First-principles data

At the GGA-PBEsol level, a (010) slab of MgNi5P2 (space group Immm, orthorhombic) (9.6 Å film) shows a γ_surf of 1.91 J/m2. According to HSE, a neutral Si-on-Zn antisite in BaZn2GeSi (space group I4mm) (25-atom cell, from the pure elements) (remark: doubtful: it includes the strain energy of another functional's geometry) has a ΔEf of 1.21 eV. At the MACE-MPA-0 (machine-learned potential) level, a neutral Be vacancy (10-fold site) in Be12Mo (space group I4/mmm) (52-atom cell, Mo-rich) shows a ΔEf of 1.33 eV. At the DFT-LDA level, ordered CuI0.5Cl0.5 (space group P-4m2, tetragonal) shows a V/N of 21.9 A^3/atom. At the BEEF-vdW level, platinum on the rhodium site (site 1 of 2) in MoRh2 (space group Pnma, orthorhombic) (1 in 16) (remark: doubtful: it includes the strain energy of another functional's geometry) shows a ΔE_sub of -0.12 eV. At the r²SCAN level, ruthenium on the zinc site (site 2 of 4) in 8H-ZnS (space group P63mc, hexagonal) (1 in 24) shows a total magnetic moment per cell of 2 μ_B and a maximum spin magnetic moment on a single atom of 1.310 μ_B. At the GGA-PBEsol level, Sr2LaF8 (space group Immm, orthorhombic) shows a min. optical phonon freq. at Γ (imag. as negative) of 57.01 cm-1. At the HSE level, B substituting for P in PdP3 (space group Im-3) (1 in 24) shows a density of electronic states g(E) within roughly 0.4 eV on either side of the Fermi level of 0.315 states/eV per atom. At the GGA-PBEsol level, ordered In0.2Al0.8P (space group I-4, tetragonal) (remark: doubtful) shows an electron effective mass m* of 0.33 m0. According to GGA-PBEsol, Ba2Ag6As5 (space group I4/mmm, tetragonal) has an enthalpy of formation of -0.37 eV per atom. According to DFT-LDA, a sheet of SnGe5S4Se8 (remark: doubtful: it includes the strain energy of another functional's geometry) has a mixing enthalpy ΔH_mix with respect to Sn3S2Se4 and Ge3S2Se4 in the same 2D structure of 9.990 meV per atom. According to GGA-PBEsol, beryllium on the tin site in stannite Cu2HgSnSe4 (space group I-42m, tetragonal) (1 in 4) has a ΔE_sub of -0.04 eV. At the HSE level, a (010) slab of Hf2Se3 (space group P21/m, monoclinic) (7.3 Å film) shows a work function Φ of 4.55 eV. According to rev-vdW-DF2, a neutral vacancy on the iridium sublattice in Mg3IrCu2 (space group P-3m1, trigonal) (48-atom cell) has a density of electronic states g(E) within roughly 0.4 eV on either side of the Fermi level of 0.329 states/eV per atom. According to HISS, Sc6Ir5Pt (space group Cmmm, orthorhombic) has a theoretical band gap of 0.00 eV. At the mBEEF level, a (100) slab of Hf2PdGe2 (space group P4/mbm, tetragonal) (6.5 Å film) shows a work function Φ of 3.78 eV. At the HSE level, niobium on the zirconium site in Cs2ZrSe3 (space group Cmcm, orthorhombic) (1 in 4) shows a length of lattice vector a of 13.32 Å, a b of 9.561 Å, a unit-cell parameter c of 7.133 Å, an avg. dopant–NN distance (5 neighbors) of 2.559 Å and a lattice volume change on a per-atom basis of -0.985 %. At the HSE03 level, a (10-10)-oriented film of CoPt2O6 (about 13 Å thick (on the ordered crystal's own axes), with S for the outermost O) shows a theoretical band gap of 0.00 eV. At the r²SCAN level, Hf3Zn3N (space group Fd-3m) shows a density of electronic states g(E) within roughly 0.4 eV on either side of the Fermi level of 0.552 states/eV per atom. At the HSE03 level, a neutral zinc antisite on the copper site (6-fold site) in Cu5ZnO8 (space group F-43m, cubic) (28-atom cell) shows a total magnetic moment per cell of 17 μ_B and a maximum spin magnetic moment on a single atom of 1.087 μ_B. According to r²SCAN+rVV10, a (11-20) slab of KNCO (space group R3m, rhombohedral) (6.2 Å film) has an ionization potential (IP) of 5.58 eV. According to HSE, RaCrS2 (space group P4/nmm, tetragonal) (remark: doubtful: it includes the strain energy of another functional's geometry) has an enthalpy of formation of -1.59 eV per atom. At the BLYP level, a (10-10) slab of PtAgBi2 (space group P-3m1, trigonal) (7.7 Å film) (remark: doubtful: it includes the strain energy of another functional's geometry) shows a γ_surf of 0.24 J/m2. According to r²SCAN+SOC, a neutral germanium antisite on the phosphorus site in BaGeP2 (space group I-42d, tetragonal) (32-atom cell, from the pure elements) (remark: doubtful: it includes the strain energy of another functional's geometry) has a ΔEf of 1.46 eV. According to MACE-MPA-0 (machine-learned potential), nickel on the cobalt site in Ti2MoCo (space group P4/mmm, tetragonal) (1 in 8) has a ΔE_sub of -0.06 eV. According to HSE, the (10-10) surface of Ti3ZnN (space group P63/mmc) (9.8 Å film) has a density of electronic states g(E) within roughly 0.2 eV on either side of the Fermi level of 0.480 states/eV per atom. According to DFT-LDA, a neutral vacancy on the germanium sublattice (site 3 of 6) in ordered Sn0.25Ge0.75 (space group R3m, rhombohedral) (32-atom cell) has a density of electronic states g(E) within roughly 0.4 eV on either side of the Fermi level of 0.154 states/eV per atom. According to optB88-vdW, lithium on the nickel site (next to 6 Fe, 2 Mn, 3 Ni and 1 Pt) in MnFe2PtNi2 (space group Pm, monoclinic) (25% Li) has a density of electronic states g(E) within roughly 0.4 eV on either side of the Fermi level of 0.913 states/eV per atom, a spin polarisation of the electronic states near the Fermi level of -23.24 % and a maximum spin magnetic moment on a single atom of 3.185 μ_B. According to MS-PBEl, KAlS2 (space group C2/c, monoclinic) has an electron effective mass m* of 0.37 m0. According to r²SCAN, a (10-10) slab of MnSn (space group P6/mmm, hexagonal) (12.3 Å film) has a work function Φ of 4.35 eV. At the r²SCAN level, a neutral O vacancy (site 3 of 5) in BaUSi2O8 (space group Cmcm) (24-atom cell) shows a total magnetic moment per cell of 2 μ_B. At the PBEsol+DMFT level, chlorine on the selenium site (next to 2 Mn) in CsGdMnSe3 (space group Cmcm, orthorhombic) (1 in 18) (remark: not the ground state) shows a maximum dynamically screened moment of a d shell in the paramagnetic state of 4.691 μ_B and a largest instantaneous d-shell moment m_inst of 4.725 μ_B.